DFT results

## Mo3Ni in Pm-3n
TM results
volume: 14 Å³ per atom